Calculated properties

Calculations on YHfCu4 in P4/mmm, No. 123 with GGA-PBEsol yield a density of states within about 0.2 eV of the Fermi level of 0.444 states/eV per atom.

With HISS, we obtain for a (010) thin film of YPt2In (about 9 Å thick (on the ordered crystal's own axes), with Ga for the outermost In) a calculated band gap of 0.00 eV.